DFT results

Y2CoRu [Fm-3m]; r2SCAN; density: 7.12 g/cm³; energy above the convex hull of competing phases: 69 meV per atom; cohesive energy of the solid: 5.01 eV/atom; D(E_F): 0.58 per eV per atom